Simulation summary

Calculations on Mg5S2Te3 (space group I-4m2) with PBEsol yield a static dielectric constant of 8.0. With r2SCAN+D3(BJ), we obtain for rhombohedral YAl3O6 (space group R3) a static dielectric constant of 13.2. With r2SCAN+D3(BJ)-ATM, we obtain for double perovskite Sr2AlNbO6 (+1.6% uniaxial strain along [110]) a static dielectric constant of 26.3. Experiment gives unstrained Sr2AlNbO6 (Fm-3m) a static permittivity of 31 (ceramic, microwave frequency). With PBEsol, we obtain for orthorhombic Ga2Al3P3As2 (space group Imm2) (at 1 GPa) a static dielectric constant of 11.8.